First-principles data

| Compound | Space group | Method | Remark | Effective mass of electrons [m_e] |
|---|---|---|---|---|
| tetragonal strontium tin titanium oxide (Sr₂SnTiO₆) | P4/mmm, No. 123 | r²SCAN | doubtful | 0.70 |